formula & space group & case & method & remark & surface energy σ [J/m^2] \\
\hline
Li8Co7IrC32O32 & P-43m & (111) surface, no spin & r2SCAN & - & 0.21 \\
(201) Hf$_3$Ge surface & P4$_2$/n, #86 & - & r2SCAN & - & 2.10 \\
B2FLi6O6Rb & #62 & (010) face, another termination & r2SCAN & - & 0.53 \\
(110) LiMgMnIn$_{14}$As$_{16}$ surface & C2, #5 & - & r2SCAN & - & 0.58 \\
(110) KSc$_3$O$_5$ surface & Cmcm, #63 & - & r2SCAN+rVV10 & - & 1.29 \\
(112) BaAu$_3$Ga$_4$ surface & P4/mmm, #123 & - & r2SCAN & - & 0.76 \\
(001) Ag$_2$Mg$_7$SnTe$_{10}$ surface & P2, #3 & - & r2SCAN+rVV10 & - & 0.49 \\
(010) KNa$_{11}$BiNb$_3$O$_{16}$ surface & Cm, #8 & - & r2SCAN & - & 0.90 \\
(100) orthorhombic silicon disulfide surface & Ibam, #72 & - & r2SCAN+rVV10 & - & 0.11 \\
(041) Sr$_2$CaNiCu$_2$ surface & Cmcm, #63 & no spin & r2SCAN & - & 0.50 \\
(0001) Sr$_2$GaAl surface & P6$_3$/mmc, #194 & - & r2SCAN+rVV10 & - & 0.41 \\
(10$\bar{1}$1) AlB2-type niobium diboride surface & P6/mmm, #191 & - & r2SCAN & - & 1.81 \\
Zn8Sc3Ti10Ta3O40 & Pm & (100) surface & r2SCAN & - & 0.88 \\
(001) RaYPd$_4$Ge$_2$Si$_2$ surface & P4/mmm, #123 & another cut & r2SCAN & - & 0.78 \\
(010) MgPtCl$_4$ surface & Cmmm, #65 & - & r2SCAN & perhaps lowered by a distortion & 0.04 \\
(001) CaAlCrO$_4$ surface & Pnma, #62 & - & r2SCAN & - & 1.48 \\
(012) NiRu surface & Pmmn, #59 & - & r2SCAN & - & 2.51 \\
(10$\bar{1}$) high-temperature monoclinic bismuth phosphate surface & - & - & r2SCAN+rVV10 & - & 0.66 \\
ScW2N4 & Pnnm & (310) surface & r2SCAN & - & 1.80 \\
(110) Zr$_5$Ge$_4$ surface & P4$_1$2$_1$2, #92 & - & r2SCAN & - & 1.65 \\
(001) Pd$_3$Pb$_3$Bi$_4$ surface & P4/m, #83 & - & r2SCAN & - & 0.50 \\
(111) cubic SrTaO$_3$ surface & - & - & r2SCAN+rVV10 & - & 1.66 \\
(011) Rh$_2$GeSb surface & Pmc2$_1$, #26 & - & r2SCAN & - & 1.45 \\
(100) Tm$_3$Pt$_3$Ga$_8$ surface & Immm, #71 & - & r2SCAN & - & 1.33 \\